DFT results

With r2SCAN-L, we obtain for Al2GaBAs4 [P3m1] a formation energy of -0.26 eV/atom.
Calculations on Rh6LuY2Ca3 [Cmmm] with hybrid DFT (HSE06) yield a formation energy of -0.78 eV/atom.
Calculations on SnHgAu2S3Te [Cm] with PET-MAD-S 1.6 (machine-learned potential) yield a formation energy of -0.17 eV/atom.
Calculations on ScIrGa2 [Cmcm] with DFT (LDA) yield a formation energy of -0.76 eV/atom.
With hybrid DFT (HSE06), we obtain for Pt3ZrSi2 [P6/mmm] a formation energy of -0.74 eV/atom.
With PET-OMat-S (machine-learned potential), we obtain for Hf6CuAg5 [Cmm2] a formation energy of -0.14 eV/atom.
With DFT-PBEsol, we obtain for ScLuSe2 [R3m] a formation energy of -1.67 eV/atom.
Calculations on barium titanium selenide [P4mm] with DFT (r2SCAN) yield a formation energy of -1.68 eV/atom.
Calculations on KTlH2F4 [I422] with DFT (LDA) yield a formation energy of -2.18 eV/atom.
Calculations on InTlRbCsTe2 [Pm] with PET-OMat-S (machine-learned potential) yield a formation energy of -0.64 eV/atom.
Calculations on Al2W3TaTi4 [P4mm] with hybrid DFT (HSE06) (remark: doubtful: it includes the strain energy of another functional's geometry) yield a formation energy of -0.20 eV/atom.
With DFT (r2SCAN), we obtain for Ga2InAg3Te6 [C2] a formation energy of -0.33 eV/atom.